Simulation summary

Ta3Pd (space group Cmmm), at 8 GPa by MGGAC → density of states within about 0.2 eV of the Fermi level 0.913 states/eV per atom, mean Fermi velocity 4.135 10⁵ m/s
Si2H2Cl4 (space group P21/c), +0.5% uniaxial strain parallel to [001] by MS-PBEl (remark: doubtful) → hole mass (harmonic mean over directions) 6.963 m_e
Au3Ir4Fe2 (space group C2/m) by PET-OMat-S (machine-learned potential) (remark: without LO-TO splitting) → top optical phonon 202 cm-1
Cd2NiC10N4O8H14Cl4 (space group P-1) by r2SCAN meta-GGA → elastic Debye temperature 275.1 K
InCuSi2O6 (space group R3), +1% (0001) biaxial strain, out-of-plane dimension fixed by GW (G0W0 from r2SCAN) → theoretical band gap 1.98 eV
BiCdBaBr (space group P4/nmm) by GGA-PBEsol (remark: without LO-TO splitting) → top optical phonon 143 cm-1
Mo2Sr2CP2 (space group C2/m) by PBEsol+DMFT → largest lasting moment of a d shell in the paramagnet 0.271 μB, largest instantaneous moment of a d shell 1.756 μB, mass enhancement of the quasiparticles 1.202
CaLaPt2Si4 (space group Amm2) by HSE12 → theoretical band gap 0.00 eV
NaC9H7O7 (space group P-1) by GGA-PBEsol (remark: doubtful) → mean electron mass 6.84 m_e
Pb7SSe4Te2 (space group R-3m), -0.8% uniaxial strain parallel to [11-20] by PET-OMat-S (machine-learned potential) → volume 31.0 Å³/atom
Co2RuGeSi2 (space group Amm2), -1% uniaxial strain parallel to [001] by GGA-PBEsol → longest distance from Si to its first shell of neighbours 2.876 Å, mean transverse strain 0.374 %
Nb2VTiS8 (space group P-3m1) by DFT-LDA → density of states within about 0.4 eV of the Fermi level 0.559 states/eV per atom, spin polarisation near the Fermi level 7.49 %, largest spin moment on one atom 0.688 μB